Simulation summary

We ran HSE06 hybrid DFT on pentacalcium trialuminate (Cmc2_1, #36) and found that its total magnetic moment per atom is 0.00 μ_B/atom.
When LiAgGa2Te4 (I-4) is calculated with HSE06 hybrid DFT, the total magnetic moment per atom is 0.00 μ_B/atom.
When MgCdS2 (R-3m, #166) is calculated with r2SCAN+rVV10, the total magnetic moment per atom is 0.00 μ_B/atom.
When Y3Ga9Al2 (Immm, #71) is calculated with r2SCAN meta-GGA, the total magnetic moment per atom is 0.00 μ_B/atom.
When Pb2ZnMnO6 (R3, #146) is calculated with HSE06 hybrid DFT, the total magnetic moment per atom is 0.50 μ_B/atom.
We ran DFT (PBEsol) on Ba2IrO4 (I4/mmm) and found that its total magnetic moment per atom is 0.00 μ_B/atom.
When ScAuZn4 (I-4m2, #119) is calculated with r2SCAN meta-GGA, the total magnetic moment per atom is 0.00 μ_B/atom.
When BaTiGeSi2O9 (Ama2, #40) is calculated with r2SCAN meta-GGA, the total magnetic moment per atom is 0.00 μ_B/atom.
We ran DFT (PBEsol) on TmCoGe (Pnma, #62) (remark: 4f moments left out) and found that its total magnetic moment per atom is 0.00 μ_B/atom.
When Cu2ZnSiSe3S (Cm, #8) is calculated with r2SCAN+rVV10, the total magnetic moment per atom is 0.00 μ_B/atom.
We ran r2SCANh on Hf7Sn(CN2)16 (C2) and found that its total magnetic moment per atom is 0.00 μ_B/atom.
When K2NaAlF6 (Fm-3m) is calculated with r2SCAN meta-GGA, the total magnetic moment per atom is 0.00 μ_B/atom.
We ran r2SCAN+U on Ca3V10O25 (P1, #1) (remark: the magnetic order is undecided) and found that its total magnetic moment per atom is 0.16 μ_B/atom.
When Ba7SrAl16O32 (P1) is calculated with r2SCAN meta-GGA, the total magnetic moment per atom is 0.00 μ_B/atom.
We ran r2SCAN meta-GGA on NaRu2O4 (Pnma, #62) and found that its total magnetic moment per atom is 0.00 μ_B/atom.
We ran r2SCAN meta-GGA on SmTiO3Cl (C2/m) (remark: 4f moments left out) and found that its total magnetic moment per atom is 0.00 μ_B/atom.